DFT results

r²SCAN+rVV10//rev-vdW-DF2 gives the reaction CH3CH2I* → CH3CHI* + H* on Ru(0001) precovered with 1.3 PhEt per nm² (1.59 nm² cell, PhEt: ethylbenzene) (remark: the same calculation in rev-vdW-DF2 missed its lab check on clean surfaces' barriers; the clean surface's cell may differ in width; the clean surface's value is doubtful; further bonds break past the saddle; the top lies below the separated reactants or products) a TS energy shift, covered minus clean surface, gas-referenced of 1.05 eV.
r²SCAN+rVV10//rev-vdW-DF2 gives the reaction Mo(CH2CHCH2)4* + O* → Mo(CH2CHCH2)3* + CH2CH(CH2)O* on Mo(110) precovered with 9.1 O per nm² (1.75 nm² cell) (remark: the same calculation in rev-vdW-DF2 missed its lab check on clean surfaces' barriers; the barrier may be far too high, as the path may not begin at the reactant's lowest pose; the path's real top is probably higher; only an estimate, as no saddle converged; it binds differently on the clean surface; the clean surface's cell may differ in width; the clean surface's value is doubtful) a TS energy shift, covered minus clean surface, gas-referenced of 2.21 eV.
optB88-vdW//rev-vdW-DF2 predicts that CO2* dissociation to CO* + O* on O/Ir(211) with an initial coverage of 9.1 O atoms/nm² (periodic surface cell of 1.09 square nanometres) (remark: the same calculation in rev-vdW-DF2 missed its lab check on clean surfaces' barriers; the layer has a lower arrangement that the search missed; the layer rearranges into a higher form than its reference, and a lower one may exist; the search may have missed a lower arrangement of the layer; it binds differently on the clean surface) has a TS energy shift, covered minus clean surface, gas-referenced of 1.22 eV.